DFT results

* Ni3Ag6Sn2Bi [#156]: hybrid DFT (HSE06) electronic DOS in a window of about ±0.4 eV centered on the Fermi energy 0.283 states/eV per atom
* orthorhombic TiNiSi, -2% strain applied along the [100] axis: DFT (r2SCAN) electronic DOS in a window of about ±0.4 eV centered on the Fermi energy 0.484 states/eV per atom, elastic strain energy 4.256 meV/atom, uniaxial tensile stress (negative in compression) -5.094 GPa
* CrCoPt6 [#99], (001)-plane biaxial strain: +1%: DFT (PBEsol) electronic DOS in a window of about ±0.4 eV centered on the Fermi energy 1.315 states/eV per atom, maximum local spin moment 2.638 Bohr magnetons, elastic strain energy 3.156 meV/atom, average in-plane normal stress (+ tensile, − compressive) 3.354 GPa
* Au3NiSn3 [#148]: DFT (r2SCAN) electronic DOS in a window of about ±0.4 eV centered on the Fermi energy 0.438 states/eV per atom
* Ag2ZnSnS2Te2 [#39]: DFT (r2SCAN) electronic DOS in a window of about ±0.4 eV centered on the Fermi energy 0.289 states/eV per atom
* MoCoPt2 [#25], up-down-up-down spin configuration: hybrid DFT (HSE06) electronic DOS in a window of about ±0.4 eV centered on the Fermi energy 0.413 states/eV per atom, maximum local spin moment 2.409 Bohr magnetons
* C6H10Te6 [#5], external pressure of 6 GPa: r²SCAN+D4 electronic DOS in a window of about ±0.4 eV centered on the Fermi energy 0.150 states/eV per atom
* RuCrSb2 [#26], moments aligned in the same direction: WC electronic DOS in a window of about ±0.4 eV centered on the Fermi energy 0.619 states/eV per atom, spin polarisation near the Fermi level 0.77 %, maximum local spin moment 2.605 Bohr magnetons